First-principles data

Compound; Symmetry; Case; Functional; Computed largest E_g near the Fermi energy [eV]; Computed electronic gap between occupied and empty levels [eV]
MgSiAs2O8; Amm2; neutral point defect V_O (site 3 of 4), 24-atom supercell; r2SCAN; 2.913; 2.913